When a 2D sheet of aluminum oxychloride (AlOCl) (Pca2₁) (1L) is calculated with HSE12s, the ionization energy is 9.32 eV.
We ran HSE06 on the (11-20) surface of CdZn4Se4Te (R3m) (6.1 Å film) and found that its ionization energy is 6.10 eV.
We ran HISS on the (010) surface plane of Ta₂SnO₆ (C2/m) (3.8 Å thick film) and found that its ionization energy is 6.64 eV.
We ran HISS on the (112̄0) surface plane of GaAlBi₂ (R3m) (4.5 Å thick film) and found that its ionization energy is 5.05 eV.
When the (112̄0) surface plane of InSbSnS (R3m) (9.5 Å thick film) is calculated with LDA, the ionization energy is 4.75 eV.
We ran rVV10 on a 2D sheet of CoSeBr (C2/m) (2-layer) and found that its ionization energy is 5.46 eV.
We ran PBEsol on the (110) surface plane of InAlBi₂ (I4̄2d) (4.6 Å thick film) and found that its ionization energy is 4.55 eV.
When the (100) surface plane of CdHg₂SSe₂ (Cmc2₁) (19.2 Å thick film) is calculated with r2SCAN, the ionization energy is 5.78 eV.
We ran r2SCAN on the (100) surface plane of MgZn₂Se₂Te (Imm2) (8.3 Å thick film) and found that its ionization energy is 5.98 eV.
When neutral Te on the Se site (next to 3 Mo) in a sheet of WMo₂Se₃Te₃ (supercell of 27 atoms) is calculated with vdW-DF-C09 (remark: doubtful), the ionization energy is 5.02 eV.
We ran r2SCAN on the (010) surface plane of CdZnS₂ (Cm) (9.8 Å thick film) and found that its ionization energy is 6.22 eV.
When the (010) surface of CaMg2S3 (Immm) (13.5 Å film) is calculated with SCAN+rVV10, the ionization energy is 5.47 eV.
When the (010) surface plane of Cu₂HgSiS₃Se (Cm) (11.6 Å thick film) is calculated with PBEsol, the ionization energy is 5.59 eV.
We ran optPBE-vdW on the (100) surface plane of CsRbSb₂S₄ (C2) (11.8 Å thick film) and found that its ionization energy is 4.78 eV.
When the (11-20) surface of In4P3As (R3m) (8.4 Å film) is calculated with HSE12, the ionization energy is 5.70 eV.
When a sheet of SiTe (Cmc21) (1 layer) is calculated with HISS+SOC, the ionization energy is 5.07 eV.
We ran r²SCAN+D3(BJ)-ATM on the (11-20) surface of Ba4N2HBr (R-3m) (4.0 Å film) and found that its ionization energy is 2.18 eV.
We ran HSE06 on the (100) surface plane of bismuth oxyselenide (Bi₂O₂Se) (C2/c) (12.4 Å thick film) and found that its ionization energy is 4.89 eV. When Bi2O2Se (I4/mmm) is measured, the ionisation energy is 5.1 eV (n-type, valence band level).
We ran PBEsol on the (100) surface plane of Ca₂B₂SiO₇ (P4̄2₁m) (3.5 Å thick film) and found that its ionization energy is 6.04 eV.
We ran HSE06 on a (110) slab of BaPdS₂ (roughly 11 Å in thickness, outermost Ba sites occupied by Sr) and found that its ionization energy is 4.61 eV.
When the (010) surface plane of BaAuSbTe₃ (P2₁/m) (8.9 Å thick film) is calculated with vdW-DF2, the ionization energy is 4.67 eV.
We ran PBEsol on the (010) surface plane of Hg₂Zn₃Se₃Te₂ (Cm) (8.5 Å thick film) and found that its ionization energy is 5.32 eV.
We ran r²SCAN+D3(BJ) on a 2D sheet of Bi₅SbS₂Te₇ (Cm) (2-layer) and found that its ionization energy is 5.39 eV.
We ran HSE06 on the (010) surface of Be2ZnTe3 (Cc) (6.1 Å film) and found that its ionization energy is 5.82 eV.